{"formula": "YIn3Te4", "sg": "#166", "case": "neutral V_In (site 1 of 2), pure-element reservoirs, 32-atom supercell", "xc": "LDA", "remark": "doubtful: it includes the strain energy of another functional's geometry", "formation enthalpy [eV]": 1.29}
{"formula": "ZrTaO4", "sg": "#2", "case": "vanadium incorporated on the zirconium sublattice, 1/6 substitution", "xc": "r2SCAN", "lattice constant a [angstrom]": 4.812, "unit cell dimension b [angstrom]": 5.755, "c-axis length [angstrom]": 5.765, "average nearest-neighbor distance at the 6-coordinate dopant site [angstrom]": 2.134, "relative change in volume per atom [%]": -1.203}
{"formula": "Ti3Ga", "sg": "#221", "case": "(111) surface, 11.5 Å thick film", "xc": "SG4", "calculated VBM–CBM gap [eV]": 0.00}
{"formula": "cubic TiS2", "case": "Hf_Ti, 1/16 substitution", "xc": "r²SCAN+D3(BJ)-ATM+SOC", "calculated highest occupied to lowest unoccupied eigenvalue gap [eV]": 0.000}
{"formula": "TiSi7C8", "sg": "#8", "case": "neutral V_C (site 1 of 8), pure-element reservoirs, 32-atom supercell", "xc": "r2SCAN", "formation enthalpy [eV]": 4.62}
{"formula": "L21 TiCu2Al", "case": "Li_Al, 1/8 substitution", "xc": "SevenNet-0 (machine-learned potential)", "energy of substitution [eV]": 1.25}
{"formula": "ScHfAu4", "sg": "#12", "xc": "HSE06", "remark": "doubtful: it includes the strain energy of another functional's geometry", "E_form [eV/atom]": -0.76}
{"formula": "ZrNb2N", "sg": "#129", "case": "(100) surface, 9.8 Å thick film", "xc": "HISS", "remark": "doubtful: it includes the strain energy of another functional's geometry", "surface energy γ [J m⁻²]": 2.52}